Crystal & Symmetry & Case & Theory & Result & expt. \\
\hline
HfSe$_{2}$ & P$\bar{3}$m1, trigonal & phosphorus substituting for selenium (PSe), under -1% of biaxial strain in the (0001) plane, 5.56% P & PBE+D3(BJ) & a-axis lattice constant 3.678 Å; c-axis length 6.071 Å; mean dopant–neighbour distance over the 3 closest atoms 2.528 Å; volume change per atom -0.299 % & - \\
Hf2N2S & Immm & - & DFT (PBEsol) & a-axis lattice constant 3.477 Å; cell length b 4.111 Å; c-axis length 11.33 Å & - \\
BN & F-43m, cubic & Zn at the B position, 1 in every 27 substituted & DFT (PBE) & a-axis lattice constant 3.663 Å; mean dopant–neighbour distance over the 4 closest atoms 1.824 Å; volume change per atom 3.116 % & - \\
TaWS2Se2 & P3m1 & As substituting for Se (next to 3 W), 1 in 8 & PBE+D3(BJ) & a-axis lattice constant 3.295 Å; c-axis length 12.27 Å; mean dopant–neighbour distance over the 3 closest atoms 2.559 Å; volume change per atom -0.574 % & - \\
ordered In$_{1.5}$Ga$_{0.5}$O$_{3}$ & R3, rhombohedral & zinc substituting for gallium (ZnGa), 1 in 4 & DFT (PBE) & a-axis lattice constant 5.466 Å; c-axis length 14.48 Å; mean dopant–neighbour distance over the 6 closest atoms 2.132 Å; volume change per atom 0.662 % & - \\
Ga$_{3}$AsSb$_{2}$ & I$\bar{4}$m2, tetragonal & silicon substituting for arsenic (SiAs), 1 in 5 & DFT (r2SCAN) & a-axis lattice constant 4.230 Å; c-axis length 17.86 Å; mean dopant–neighbour distance over the 4 closest atoms 2.435 Å; volume change per atom -0.437 % & - \\
LiGdSe$_{2}$ & R$\bar{3}$m, rhombohedral & zirconium substituting for gadolinium (ZrGd), 1 in 7 & DFT (PBEsol) & a-axis lattice constant 4.011 Å; c-axis length 19.11 Å; mean dopant–neighbour distance over the 6 closest atoms 2.724 Å; volume change per atom -2.203 % & - \\
hcp Lu & - & - & DFT (PBE) & a-axis lattice constant 3.513 Å; c-axis length 5.462 Å; crystal density 9.956 g/cm^3; mean nearest-neighbor separation 3.402 Å; minimum distance between any two atoms 3.402 Å & a = 3.5, c = 5.56 Å (hcp, 298 K), density 9.84 g/cm³ (α, hcp, 293 K) \\